r2SCAN+U predicts that PaCoBaO₅ (C2/c) has a modulus of the cobalt nuclear quadrupole coupling e²Qq/h of 159 MHz and a highest pure quadrupole resonance frequency of cobalt of 32.8 MHz.
r2SCAN+rVV10 predicts that Bi₄Au₃MgBa₂ (P-4m2) has a modulus of the magnesium nuclear quadrupole coupling e²Qq/h of 3.01 MHz and a highest pure quadrupole resonance frequency of magnesium of 0.904 MHz.
DFT-r2SCAN gives PdRuSc₆ (I4/mmm) a modulus of the palladium nuclear quadrupole coupling e²Qq/h of 45.8 MHz and a highest pure quadrupole resonance frequency of palladium of 13.7 MHz.
r2SCAN+rVV10 predicts that AlInTe₂ (I4/mcm) has a modulus of the aluminum nuclear quadrupole coupling e²Qq/h of 0.598 MHz, a highest pure quadrupole resonance frequency of aluminum of 0.179 MHz, a principal EFG component Vzz at the Te site of -14.6 ×10²¹ V/m² and a quadrupole asymmetry parameter for tellurium of 0.83.
DFT-r2SCAN gives Cu₄TiMg₂Sc (P4/mmm) a modulus of the titanium nuclear quadrupole coupling e²Qq/h of 1.07 MHz, a highest pure quadrupole resonance frequency of titanium of 0.229 MHz, a principal EFG component Vzz at the Cu site of -0.38 ×10²¹ V/m², a quadrupole asymmetry parameter for copper of 0.70, a modulus of the copper nuclear quadrupole coupling e²Qq/h of 2.03 MHz and a highest pure quadrupole resonance frequency of copper of 1.10 MHz.
DFT-r2SCAN predicts that CuPd₅Ti₂ (I4/mmm) has a modulus of the copper nuclear quadrupole coupling e²Qq/h of 19.1 MHz and a highest pure quadrupole resonance frequency of copper of 9.55 MHz.
DFT-r2SCAN gives Cu2Mn3TiS8 (R-3m) a modulus of the manganese nuclear quadrupole coupling e²Qq/h of 13.7 MHz, a highest pure quadrupole resonance frequency of manganese of 3.96 MHz and a principal EFG component Vzz at the Ti site of 0.02 ×10²¹ V/m².
DFT-r2SCAN predicts that rhombohedral BiBa₂SbO₆ has a modulus of the bismuth nuclear quadrupole coupling e²Qq/h of 3.60 MHz, a highest pure quadrupole resonance frequency of bismuth of 0.600 MHz, a principal EFG component Vzz at the Sb site of 0.135 ×10²¹ V/m², a quadrupole asymmetry parameter for antimony of 0.00, a modulus of the antimony nuclear quadrupole coupling e²Qq/h of 1.78 MHz and a highest pure quadrupole resonance frequency of antimony of 0.533 MHz.
DFT-r2SCAN gives PdHfSi (Pnma) a modulus of the palladium nuclear quadrupole coupling e²Qq/h of 32.8 MHz, a highest pure quadrupole resonance frequency of palladium of 9.63 MHz, a principal EFG component Vzz at the Si site of 2.00 ×10²¹ V/m² and a quadrupole asymmetry parameter for silicon of 0.14.
r2SCAN+U predicts that CrCaF₅ (C2/c) has a modulus of the chromium nuclear quadrupole coupling e²Qq/h of 18.9 MHz and a highest pure quadrupole resonance frequency of chromium of 10.8 MHz.
DFT-r2SCAN predicts that Al₃ZnCa (I-4m2) has a modulus of the zinc nuclear quadrupole coupling e²Qq/h of 7.87 MHz and a highest pure quadrupole resonance frequency of zinc of 2.36 MHz.
DFT-r2SCAN gives Ga₂Mn₃Tm₃Si (P-62m) a modulus of the gallium nuclear quadrupole coupling e²Qq/h of 11.0 MHz, a highest pure quadrupole resonance frequency of gallium of 5.88 MHz, a principal EFG component Vzz at the Si site of -1.14 ×10²¹ V/m² and a quadrupole asymmetry parameter for silicon of 0.22.
DFT-r2SCAN predicts that PbCH₅SBr₃ (Pm) has a modulus of the sulfur nuclear quadrupole coupling e²Qq/h of 26.1 MHz and a highest pure quadrupole resonance frequency of sulfur of 13.1 MHz.
DFT-r2SCAN predicts that RuCaO₄F (C2/m) has a modulus of the ruthenium nuclear quadrupole coupling e²Qq/h of 159 MHz, a highest pure quadrupole resonance frequency of ruthenium of 47.6 MHz, a principal EFG component Vzz at the F site of -1.26 ×10²¹ V/m² and a quadrupole asymmetry parameter for fluorine of 0.60.
r2SCAN+rVV10 predicts that ScZnRbSe₃ (Cmcm) has a modulus of the zinc nuclear quadrupole coupling e²Qq/h of 8.37 MHz, a highest pure quadrupole resonance frequency of zinc of 2.45 MHz, a principal EFG component Vzz at the Sc site of 2.04 ×10²¹ V/m², a quadrupole asymmetry parameter for scandium of 0.02, a modulus of the scandium nuclear quadrupole coupling e²Qq/h of 10.9 MHz and a highest pure quadrupole resonance frequency of scandium of 2.33 MHz.
DFT-r2SCAN gives Al₃Ga₃Zn (P6₃/m) a modulus of the gallium nuclear quadrupole coupling e²Qq/h of 9.35 MHz, a highest pure quadrupole resonance frequency of gallium of 4.89 MHz, a principal EFG component Vzz at the Al site of -0.43 ×10²¹ V/m², a quadrupole asymmetry parameter for aluminum of 0.49, a modulus of the aluminum nuclear quadrupole coupling e²Qq/h of 1.52 MHz and a highest pure quadrupole resonance frequency of aluminum of 0.436 MHz.
r2SCAN+rVV10 predicts that In₂Tl₃NaBr₆ (C2/m) has a modulus of the indium nuclear quadrupole coupling e²Qq/h of 20.8 MHz and a highest pure quadrupole resonance frequency of indium of 3.24 MHz.
DFT-r2SCAN gives LaGdCu2O4 (P-3m1) a modulus of the gadolinium nuclear quadrupole coupling e²Qq/h of 891 MHz, a highest pure quadrupole resonance frequency of gadolinium of 446 MHz, a principal EFG component Vzz at the Cu site of -9.33 ×10²¹ V/m², a quadrupole asymmetry parameter for copper of 0.00, a modulus of the copper nuclear quadrupole coupling e²Qq/h of 49.6 MHz and a highest pure quadrupole resonance frequency of copper of 24.8 MHz.
r2SCAN+U gives clinopyroxene MnNaGe₂O₆ a modulus of the manganese nuclear quadrupole coupling e²Qq/h of 29.6 MHz, a highest pure quadrupole resonance frequency of manganese of 8.59 MHz, a principal EFG component Vzz at the Ge site of -6.79 ×10²¹ V/m², a quadrupole asymmetry parameter for germanium of 0.18, a modulus of the germanium nuclear quadrupole coupling e²Qq/h of 32.2 MHz and a highest pure quadrupole resonance frequency of germanium of 5.35 MHz.
DFT-r2SCAN predicts that Cu₃LiK₄F₁₂ (Im-3m) has a modulus of the lithium nuclear quadrupole coupling e²Qq/h of 0.065 MHz, a highest pure quadrupole resonance frequency of lithium of 0.033 MHz, a principal EFG component Vzz at the Cu site of -15.9 ×10²¹ V/m², a quadrupole asymmetry parameter for copper of 0.57, a modulus of the copper nuclear quadrupole coupling e²Qq/h of 84.4 MHz and a highest pure quadrupole resonance frequency of copper of 44.4 MHz.
DFT-r2SCAN predicts that Rh₅VTi₂ (Pbam) has a modulus of the vanadium nuclear quadrupole coupling e²Qq/h of 3.29 MHz and a highest pure quadrupole resonance frequency of vanadium of 0.677 MHz.
DFT-r2SCAN predicts that Ba2Pt6InGa (R-3m) has a modulus of the indium nuclear quadrupole coupling e²Qq/h of 437 MHz, a highest pure quadrupole resonance frequency of indium of 72.8 MHz, a principal EFG component Vzz at the Ga site of 14.9 ×10²¹ V/m², a quadrupole asymmetry parameter for gallium of 0.00, a modulus of the gallium nuclear quadrupole coupling e²Qq/h of 61.4 MHz and a highest pure quadrupole resonance frequency of gallium of 30.7 MHz.
DFT-r2SCAN gives Zr4InGaN2 (P-6m2) a modulus of the gallium nuclear quadrupole coupling e²Qq/h of 65.1 MHz, a highest pure quadrupole resonance frequency of gallium of 32.5 MHz, a principal EFG component Vzz at the N site of -0.15 ×10²¹ V/m², a quadrupole asymmetry parameter for nitrogen of 0.00, a modulus of the nitrogen nuclear quadrupole coupling e²Qq/h of 0.073 MHz and a highest pure quadrupole resonance frequency of nitrogen of 0.055 MHz.
DFT-r2SCAN gives Pd3InBi2 (Cmcm) a modulus of the bismuth nuclear quadrupole coupling e²Qq/h of 93.7 MHz and a highest pure quadrupole resonance frequency of bismuth of 15.3 MHz.
DFT-r2SCAN predicts that Ca₃SF₃ (R-3) has a modulus of the sulfur nuclear quadrupole coupling e²Qq/h of 1.41 MHz, a highest pure quadrupole resonance frequency of sulfur of 0.705 MHz, a principal EFG component Vzz at the F site of -0.96 ×10²¹ V/m² and a quadrupole asymmetry parameter for fluorine of 0.43.
r2SCAN+U gives Fe₂CuH₂As₂O₁₀ (P-1) a modulus of the arsenic nuclear quadrupole coupling e²Qq/h of 80.4 MHz and a highest pure quadrupole resonance frequency of arsenic of 40.5 MHz.
DFT-r2SCAN gives CeLiOTe (P4/nmm) a modulus of the oxygen nuclear quadrupole coupling e²Qq/h of 0.191 MHz, a highest pure quadrupole resonance frequency of oxygen of 0.053 MHz, a principal EFG component Vzz at the Te site of 2.60 ×10²¹ V/m² and a quadrupole asymmetry parameter for tellurium of 0.54.
r2SCAN+U predicts that Co₂Na₂B₁₂O₂₁ (C2/c) has a modulus of the cobalt nuclear quadrupole coupling e²Qq/h of 124 MHz and a highest pure quadrupole resonance frequency of cobalt of 26.5 MHz.
r2SCAN+rVV10 gives Ta₄RuCo₂Se₁₂ (C2/m) a modulus of the ruthenium nuclear quadrupole coupling e²Qq/h of 130 MHz and a highest pure quadrupole resonance frequency of ruthenium of 38.9 MHz.
DFT-r2SCAN gives Zn₂Mg₁₀La (Fmmm) a modulus of the zinc nuclear quadrupole coupling e²Qq/h of 5.07 MHz and a highest pure quadrupole resonance frequency of zinc of 1.52 MHz.
DFT-r2SCAN predicts that In₃Rh₂NiZr₂Hf (Amm2) has a modulus of the zirconium nuclear quadrupole coupling e²Qq/h of 19.3 MHz, a highest pure quadrupole resonance frequency of zirconium of 5.75 MHz, a principal EFG component Vzz at the Ni site of 3.36 ×10²¹ V/m², a quadrupole asymmetry parameter for nickel of 0.14, a modulus of the nickel nuclear quadrupole coupling e²Qq/h of 13.2 MHz and a highest pure quadrupole resonance frequency of nickel of 6.60 MHz.
r2SCAN+rVV10 predicts that RbHS₃ (P2₁) has a modulus of the hydrogen nuclear quadrupole coupling e²Qq/h of 0.074 MHz and a highest pure quadrupole resonance frequency of hydrogen of 0.059 MHz.